First-principles data

formula; symmetry; functional; result
monoclinic Na2S3U; C2/m; r2SCAN+rVV10; atomic volume 22.7 Å³ per atom
triclinic H2LiNaO8S2; P1; hybrid DFT (HSE06); theoretical band gap 7.59 eV